Computed values

cubic NaIn<sub>4</sub>GeSb<sub>3</sub> (space group P-43m) | r2SCAN+rVV10 | net magnetization: 0.0 μB per atom
orthorhombic Y<sub>2</sub>TaS<sub>5</sub> (space group Pnma) | r2SCAN+rVV10 (remark: the magnetic order is undecided) | net magnetization: 0.1 μB per atom
monoclinic Na<sub>21</sub>CaZr<sub>12</sub>O<sub>35</sub>(NO<sub>2</sub>) (space group Pm), start: r²SCAN | derived from DFT (r2SCAN) | r²SCAN bandgap before the G₀W₀ correction: 2.88 eV
ScNbMn4 (space group R3m), (10-14) surface | r2SCAN+rVV10 | specific surface energy: 2.2 J/m2